rhombohedral SrCa2Zn2Si2 in R-3m by MACE-MPA-0 (machine-learned potential) => single-crystal elastic constant C44 15.35 GPa, VRH Poisson's ratio 0.232, isotropic aggregate VP 4.690 km/s, transverse wave speed cT in a polycrystalline solid 2.769 km/s, Debye temperature ΘD from the average sound velocity 305.8 K
trigonal Co4NiCu in P3m1 by PET-OMat-S (machine-learned potential) => single-crystal elastic constant C44 66.44 GPa, VRH Poisson's ratio 0.287
SrZnBiSb in I4/mmm by PET-OMat-S (machine-learned potential) => single-crystal elastic constant C44 19.43 GPa, VRH Poisson's ratio 0.282, isotropic aggregate VP 3.037 km/s, transverse wave speed cT in a polycrystalline solid 1.672 km/s, Debye temperature ΘD from the average sound velocity 180.2 K
hexagonal Sr3Ni in P6322 by HSE06 => single-crystal elastic constant C44 11.01 GPa, VRH Poisson's ratio 0.234, isotropic aggregate VP 3.217 km/s, transverse wave speed cT in a polycrystalline solid 1.896 km/s, Debye temperature ΘD from the average sound velocity 180.7 K